Computed values

| Crystal | Symmetry | System | Method | Remark | Result |
|---|---|---|---|---|---|
| Ba$_2$SrWO$_6$ | C2/m, monoclinic | - | DFT-HSE06 | - | calculated minimum direct band gap 4.500 eV |
| Ti$_6$Mo$_2$Cu$_3$Ni | I4mm, tetragonal | - | EAM (force field) | doubtful: the cell and its end members may not have kept one structure | excess enthalpy over a mechanical mixture of P4/mmm Ti$_3$MoCu$_2$ and P4/mmm Ti$_3$MoNi$_2$ 0.396 meV atom⁻¹ |
| Pd5Pb | R32 | - | DFT-PBEsol | - | average DOS within approximately ±0.2 eV of the Fermi level 0.710 states/eV per atom; Voigt–Reuss–Hill shear modulus 45.14 GPa; polycrystalline Young's modulus (Hill) 124.6 GPa; C$_{11}$ 245.8 GPa; C$_{12}$ 154.9 GPa; C$_{13}$ 124.6 GPa |
| MoAl | Cmcm, orthorhombic | - | DFT-HSE06 | without LO-TO splitting | ω$_{max}$(Γ) 408 cm⁻¹ |
| Cs2RbInF6 | R-3, no. 148 | - | DD-r2SCANH | - | calculated band gap 10.94 eV |
| Ag3AuTeSe | R3 | +1.6% biaxial strain in the (0001) plane, other dimensions held | DFT-HSE06 | - | calculated minimum direct band gap 1.532 eV; strain-induced change in total energy 3.332 meV atom⁻¹; mean in-plane stress σ$_∥$ (positive = tensile) 1.254 GPa |
| Ir$_4$Cu$_3$ | R3, rhombohedral | under an applied pressure of 20 GPa | optB88-vdW | - | average DOS within approximately ±0.2 eV of the Fermi level 0.907 states/eV per atom |
| Ba$_3$Sb$_2$ (tribarium diantimonide) | P-3m1, trigonal | - | rev-vdW-DF2 | without LO-TO splitting | ω$_{max}$(Γ) 110 cm⁻¹ |
| Al$_2$Ga$_2$N$_2$AsSb | Pmm2, orthorhombic | - | SCAN | - | average DOS within approximately ±0.4 eV of the Fermi level 0.161 states/eV per atom |
| Cu2MgSiTe4 | I-4, no. 82 | - | PET-MAD-S 1.6 (machine-learned potential) | - | E$_{form}$ -0.34 eV per atom |
| Cd4SSe2Te | Cmmm | - | DFT-r2SCAN | - | E$_{form}$ -0.58 eV per atom |
| Rb$_2$InGaS$_4$ | P2/m, monoclinic | - | LDA (VWN) | - | calculated band gap 1.24 eV |